{"formula": "AlNbO₄", "sg": "Pnc2", "case": "(100)-plane biaxial strain: -2.25%", "xc": "PBEsol", "volume [Å³/atom]": 9.8}
{"formula": "Pb2SnTiO6", "sg": "Pm", "xc": "PBEsol+U", "volume [Å³/atom]": 13.2}
{"formula": "CsLaS2", "sg": "R-3m", "case": "+1% biaxial strain in the (0001) plane", "xc": "PBEsol", "volume [Å³/atom]": 31.9}
{"formula": "MnSeTe₃Zn₃", "sg": "Amm2", "case": "external pressure of 4 GPa", "xc": "PET-OMat-S (machine-learned potential)", "volume [Å³/atom]": 26.4}
{"formula": "PbTiS3", "sg": "Pm-3m", "case": "at 1.5 GPa", "xc": "revPBE", "volume [Å³/atom]": 21.9}
{"formula": "Co₂CrSb₂Ti", "sg": "R3m", "case": "+0.5% [112̄0] uniaxial strain", "xc": "PBEsol", "volume [Å³/atom]": 16.1}
{"formula": "CaO₆SrTi₂", "sg": "Cmmm", "xc": "rigid-ion Morse (force field)", "volume [Å³/atom]": 11.7}
{"formula": "Ga5P3As2", "sg": "R3m", "case": "-2.25% biaxial strain in the (0001) plane", "xc": "GFN1-xTB (tight binding)", "volume [Å³/atom]": 22.3}
{"formula": "Ga₅InN₆", "sg": "R3", "xc": "PBE", "volume [Å³/atom]": 12.4}
{"formula": "GeSe₄W", "sg": "P2/m", "xc": "rev-vdW-DF2", "volume [Å³/atom]": 22.5}
{"formula": "Ag3Cu3Al2", "sg": "R-3m", "case": "-3.6% biaxial strain in the (0001) plane", "xc": "PBEsol", "volume [Å³/atom]": 13.6}
{"formula": "ordered Sn₀.₅Ge₀.₅", "sg": "R3m", "case": "(0001)-plane biaxial strain: -0.8%", "xc": "GFN1-xTB (tight binding)", "volume [Å³/atom]": 28.3}
{"formula": "KNaFeF4", "sg": "I4mm", "case": "at 3 GPa", "xc": "PBEsol", "volume [Å³/atom]": 14.0}
{"formula": "Co2CS", "sg": "Pmn21", "case": "-1% biaxial strain in the (010) plane", "xc": "PBE", "volume [Å³/atom]": 11.0}
{"formula": "IrRu", "sg": "R3̄m", "xc": "SevenNet-0 (machine-learned potential)", "volume [Å³/atom]": 14.3}
{"formula": "Bi₂Pd₃S₂", "sg": "C2/m", "xc": "SevenNet-0 (machine-learned potential)", "volume [Å³/atom]": 21.5}